First-principles data

When Mn on Mg's site in MgO (space group Fm-3m) (charge 0, spin 5/2, about Oh symmetry, nucleus: O with 5 Mg at 2.06 to 2.11 Å and 1 Mn at 2.16 Å, 2.16 Å from the atom with the most spin, mean of 6 alike) is calculated with DFT-HSE06, the smallest-magnitude principal value of the ¹⁷O hyperfine tensor is -7.13 MHz, the ¹⁷O HFC principal value A_ii (second largest in magnitude) is -7.13 MHz, the ¹⁷O HFC principal value A_ii (greatest in magnitude) is -10.6 MHz and the core spin-polarisation contribution to A_iso(¹⁷O) is 1.16 MHz.
We ran DFT-HSE06 on Ni_Y in cubic Y2O3 (space group Ia-3, cubic) (charge -2, spin 1/2, on the Y site with 6 O at a mean 2.28 Å, about C1 symmetry, nucleus: O with 1 Ni at 2.01 Å and 3 Y at 2.21 to 2.31 Å, 2.01 Å from the atom with the most spin) and found that its smallest-magnitude principal value of the ¹⁷O hyperfine tensor is 2.06 MHz, its ¹⁷O HFC principal value A_ii (second largest in magnitude) is 3.51 MHz, its ¹⁷O HFC principal value A_ii (greatest in magnitude) is -6.68 MHz and its core spin-polarisation contribution to A_iso(¹⁷O) is 1.19 MHz.
We ran DFT-HSE06 on the (Hf_Al + Mg_Al) complex in α-Al2O3 (space group R-3c, rhombohedral) (charge +1, spin 1/2, about C1 symmetry, nucleus: O with 4 Al at 1.89 to 2.07 Å, 2.37 Å from the atom with the most spin) and found that its smallest-magnitude principal value of the ¹⁷O hyperfine tensor is 11.8 MHz, its ¹⁷O HFC principal value A_ii (second largest in magnitude) is 12.0 MHz, its ¹⁷O HFC principal value A_ii (greatest in magnitude) is -138 MHz and its core spin-polarisation contribution to A_iso(¹⁷O) is 41.8 MHz.
We ran DFT-HSE06 on the (Ti_Hf + Li_i) complex in m-HfO2 (charge 0, spin 1/2, about C1 symmetry, nucleus: O with 1 Li at 2.07 Å, 3 Hf at 2.17 to 2.25 Å and 1 Ti at 2.24 Å, 2.24 Å from the atom with the most spin) and found that its smallest-magnitude principal value of the ¹⁷O hyperfine tensor is -1.90 MHz, its ¹⁷O HFC principal value A_ii (second largest in magnitude) is 3.61 MHz, its ¹⁷O HFC principal value A_ii (greatest in magnitude) is 4.13 MHz and its core spin-polarisation contribution to A_iso(¹⁷O) is 0.39 MHz.
When the (As_Si + Zr_Si) complex in α-quartz SiO2 (space group P3_221, trigonal) (charge 0, spin 1/2, about C1 symmetry, nucleus: O with 1 Si at 1.63 Å and 1 As at 1.75 Å, 1.75 Å from the atom with the most spin) is calculated with DFT-HSE06 (remark: this charge is never the stable one), the smallest-magnitude principal value of the ¹⁷O hyperfine tensor is -28.6 MHz, the ¹⁷O HFC principal value A_ii (second largest in magnitude) is -28.8 MHz, the ¹⁷O HFC principal value A_ii (greatest in magnitude) is -57.9 MHz and the core spin-polarisation contribution to A_iso(¹⁷O) is 6.86 MHz.
We ran DFT-HSE06 on Vac_Si in Hf1 O4 Si1 (space group I4_1/amd, tetragonal) (charge +2, spin 2, about Cs symmetry, nucleus: O with 1 O at 1.32 Å and 2 Hf at 2.27 to 2.81 Å, 5.44 Å from the atom with the most spin) (remark: a lower, rearranged state exists; the state is in doubt) and found that its smallest-magnitude principal value of the ¹⁷O hyperfine tensor is 2.18 MHz, its ¹⁷O HFC principal value A_ii (second largest in magnitude) is 7.56 MHz, its ¹⁷O HFC principal value A_ii (greatest in magnitude) is -54.1 MHz and its core spin-polarisation contribution to A_iso(¹⁷O) is 17.8 MHz.
We ran DFT-HSE06 on the (F_O + N_O) complex in anatase TiO2 (charge +1, spin 1/2, about Cs symmetry, nucleus: O with 3 Ti at 1.91 to 2.00 Å, 2.79 Å from the atom with the most spin, mean of 2 alike) (remark: this charge is never the stable one) and found that its smallest-magnitude principal value of the ¹⁷O hyperfine tensor is -4.08 MHz, its ¹⁷O HFC principal value A_ii (second largest in magnitude) is -4.23 MHz, its ¹⁷O HFC principal value A_ii (greatest in magnitude) is -19.6 MHz and its core spin-polarisation contribution to A_iso(¹⁷O) is 4.25 MHz.
When Y_Zr in O4 Si1 Zr1 (space group I4_1/amd, tetragonal) (charge 0, spin 1/2, about C1 symmetry, nucleus: O with 1 Si at 1.66 Å and 2 Zr at 2.13 to 2.83 Å, with the most spin) is calculated with DFT-HSE06 (remark: the defect's images may have set the spin's place), the smallest-magnitude principal value of the ¹⁷O hyperfine tensor is 34.9 MHz, the ¹⁷O HFC principal value A_ii (second largest in magnitude) is 35.9 MHz, the ¹⁷O HFC principal value A_ii (greatest in magnitude) is -236 MHz and the core spin-polarisation contribution to A_iso(¹⁷O) is 76.4 MHz.
We ran DFT-HSE06 on the (Sc_Zr + Sc_Zr) complex in baddeleyite (ZrO2) (charge -1, spin 1/2, about C1 symmetry, nucleus: O with 2 Zr at 2.02 to 2.05 Å and 1 Sc at 2.15 Å, 2.76 Å from the atom with the most spin) (remark: this charge is never the stable one) and found that its smallest-magnitude principal value of the ¹⁷O hyperfine tensor is 0.71 MHz, its ¹⁷O HFC principal value A_ii (second largest in magnitude) is 0.95 MHz, its ¹⁷O HFC principal value A_ii (greatest in magnitude) is -10.2 MHz and its core spin-polarisation contribution to A_iso(¹⁷O) is 2.91 MHz.
We ran DFT-HSE06 on the (Mg_Ga + Zn_Ga) complex in monoclinic Ga2O3 (charge -1, spin 1/2, on the Ga site with 4 O at a mean 1.84 Å and the Ga site with 6 O at a mean 2.00 Å, about C1 symmetry, nucleus: O with 1 Ga at 1.88 Å, 1 Zn at 1.99 Å and 1 Mg at 2.07 Å, with the most spin) and found that its smallest-magnitude principal value of the ¹⁷O hyperfine tensor is 63.8 MHz, its ¹⁷O HFC principal value A_ii (second largest in magnitude) is 65.1 MHz, its ¹⁷O HFC principal value A_ii (greatest in magnitude) is -305 MHz and its core spin-polarisation contribution to A_iso(¹⁷O) is 105 MHz.
We ran DFT-HSE06 on the (Ge_La + H_i) complex in A-type La2O3 (charge +1, spin 1/2, about Cs symmetry, nucleus: O with 1 Ge at 1.88 Å and 3 La at 2.52 to 2.60 Å, 1.88 Å from the atom with the most spin) (remark: this charge is never the stable one) and found that its smallest-magnitude principal value of the ¹⁷O hyperfine tensor is -70.2 MHz, its ¹⁷O HFC principal value A_ii (second largest in magnitude) is -70.7 MHz, its ¹⁷O HFC principal value A_ii (greatest in magnitude) is -124 MHz and its core spin-polarisation contribution to A_iso(¹⁷O) is 14.0 MHz.
We ran DFT-HSE06 on the (Al_Zn + Li_Zn) complex in Ga1 In1 O4 Zn1 (space group P2/m, monoclinic) (Ga and Zn ordered in rows, charge +1, spin 1/2, about C1 symmetry, nucleus: O with 2 Ga at 1.85 to 2.12 Å and 2 Zn at 2.06 to 2.08 Å, 2.6 Å from the atom with the most spin) and found that its smallest-magnitude principal value of the ¹⁷O hyperfine tensor is 3.95 MHz, its ¹⁷O HFC principal value A_ii (second largest in magnitude) is 4.19 MHz, its ¹⁷O HFC principal value A_ii (greatest in magnitude) is -36.8 MHz and its core spin-polarisation contribution to A_iso(¹⁷O) is 11.4 MHz.
When the (Ag_Zn + Vac_Zn) complex in O1 Zn1 (charge +1, spin 1, about C1 symmetry, nucleus: O with 3 Zn at 1.92 to 1.93 Å, 3.45 Å from the atom with the most spin) is calculated with DFT-HSE06 (remark: the ground state is unsure), the smallest-magnitude principal value of the ¹⁷O hyperfine tensor is -1.58 MHz, the ¹⁷O HFC principal value A_ii (second largest in magnitude) is -2.71 MHz, the ¹⁷O HFC principal value A_ii (greatest in magnitude) is -13.9 MHz and the core spin-polarisation contribution to A_iso(¹⁷O) is 4.38 MHz.
We ran DFT-HSE06 on vanadium incorporated on the Ti sublattice in tetragonal SrTiO3 (space group I4/mcm, tetragonal) (charge 0, spin 1/2, about C1 symmetry, nucleus: O with 2 Ti at 1.90 to 2.00 Å and 2 Sr at 2.69 to 2.72 Å, 4.29 Å from the atom with the most spin, mean of 2 alike) (remark: some of the distortion may be the host's own) and found that its smallest-magnitude principal value of the ¹⁷O hyperfine tensor is 0.20 MHz, its ¹⁷O HFC principal value A_ii (second largest in magnitude) is 0.23 MHz, its ¹⁷O HFC principal value A_ii (greatest in magnitude) is -1.30 MHz and its core spin-polarisation contribution to A_iso(¹⁷O) is 0.28 MHz.
When Mg on Hf's site next to Ta on Hf's site in HfZrO4 (space group Pc) (polar orthorhombic phase, Hf and Zr in alternate (001) planes, charge 0, spin 1/2, about C1 symmetry, nucleus: O with 2 Zr at 2.05 to 2.13 Å and 1 Hf at 2.15 Å, 2.8 Å from the atom with the most spin) is calculated with DFT-HSE06, the smallest-magnitude principal value of the ¹⁷O hyperfine tensor is -1.11 MHz, the ¹⁷O HFC principal value A_ii (second largest in magnitude) is -1.21 MHz, the ¹⁷O HFC principal value A_ii (greatest in magnitude) is -13.1 MHz and the core spin-polarisation contribution to A_iso(¹⁷O) is 3.08 MHz.
We ran DFT-HSE06 on the (B_C + O_C) complex in C (space group Fd-3m, cubic) (charge -2, spin 1/2, about C1 symmetry, nucleus: O with 1 C at 1.34 Å and 1 B at 1.44 Å, part of the defect, 1.99 Å from the atom with the most spin) and found that its smallest-magnitude principal value of the ¹⁷O hyperfine tensor is -77.1 MHz, its ¹⁷O HFC principal value A_ii (second largest in magnitude) is -82.6 MHz, its ¹⁷O HFC principal value A_ii (greatest in magnitude) is -139 MHz and its core spin-polarisation contribution to A_iso(¹⁷O) is 16.6 MHz.
We ran DFT-HSE06 on Zn_Sn in rutile SnO2 (space group P4_2/mnm, tetragonal) (charge +2, spin 2, about C2v symmetry, nucleus: O with 2 Sn at 2.16 Å and 1 Zn at 2.33 Å, with the most spin, mean of 2 alike) (remark: a lower, rearranged state exists) and found that its smallest-magnitude principal value of the ¹⁷O hyperfine tensor is 21.4 MHz, its ¹⁷O HFC principal value A_ii (second largest in magnitude) is 21.7 MHz, its ¹⁷O HFC principal value A_ii (greatest in magnitude) is -79.8 MHz and its core spin-polarisation contribution to A_iso(¹⁷O) is 29.1 MHz.
We ran DFT-HSE06 on the (Y_Ge + Vac_O) complex in α-quartz GeO2 (space group P3_121, trigonal) (charge 0, spin 1/2, about C1 symmetry, nucleus: O with 2 Ge at 1.72 to 1.76 Å, 5.28 Å from the atom with the most spin) (remark: this charge is never the stable one) and found that its smallest-magnitude principal value of the ¹⁷O hyperfine tensor is -1.58 MHz, its ¹⁷O HFC principal value A_ii (second largest in magnitude) is -1.66 MHz, its ¹⁷O HFC principal value A_ii (greatest in magnitude) is -4.43 MHz and its core spin-polarisation contribution to A_iso(¹⁷O) is 0.69 MHz.